Computed values

| compound | case | method | workfunction [eV] |
|---|---|---|---|
| Se$_{10}$Sn$_4$Ti | point defect Vac$_{\mathrm{Se}}$ (q = 0) (site 5 of 5) in a sheet, 30-atom simulation cell | r²SCAN | 5.2 |